Simulation summary

formula; space group; theory; result
C7H13N5; P-1; r2SCAN+rVV10; electron effective mass 8.40 m_0
As6Cs3PaU2; C2/m; r2SCAN+rVV10; maximum spin moment within an atomic sphere 1.67 Bohr magnetons
spurrite CCa5O11Si2; -; DFT-r2SCAN; electron effective mass 0.72 m_0
F6GaMnRb; P312; r2SCAN+U; "G-modulus 14.1 GPa; modulus of elasticity in tension 37.4 GPa; lateral contraction ratio ν 0.33; density ρ 3.53 g cm⁻³; inverse volume compressibility 32.4 GPa; universal anisotropy index A^U 1.2"